First-principles data

r2SCAN+rVV10 predicts that the reaction O-H* + O-Ru(EtCp)* → (O)2Ru* + EtCpH (later ligand exchange; following O-H* + Ru(EtCp)(dmpd) → O-Ru(EtCp)* + Hdmpd; the grafted Ru is bonded to one O and one OH of the surface; dmpd = 2,4-dimethylpentadienyl) on non-crystalline SiO2 with 4.1 surface OH per nm² (1.45 nm² supercell) (remark: one patch of a glass that a learned potential made) has a zero-point correction to the activation barrier of -0.10 eV.

PBEsol ΔSCF on r2SCAN+rVV10 geometries gives a C atom (bonded to 3 H and N; one of 8 alike) of intact adsorbed Zr(NMe2)4 on bare CoSi2(111) slab whose topmost trilayer is Si–Co–Si (θ = 0.91 nm⁻²) (remark: not checked against measurements) a core-level C 1s binding-energy shift (relative to C bonded to 3 H and N in gaseous Zr(NMe2)4, after adding the adsorbate-free surface's work function) of -0.18 eV.

RPBE//rev-vdW-DF2 gives I atom transfer from adsorbed SiHI to the Si-terminated C54-TiSi2(111) surface, leaving SiH* an activation barrier from the adsorbed reactant of 0.45 eV.

PBE0-D3(BJ)//ωB97X-D3(BJ) gives gaseous ZrH3Cl (name: chlorotrihydridozirconium) (remark: not checked against measurements) a vertical ionization energy of 10.80 eV, an adiabatic ionization energy (the cation is rearranged) of 8.19 eV, a vertical electron affinity of 0.85 eV, an adiabatic electron affinity of 1.16 eV and an anion vertical detachment energy of 1.43 eV.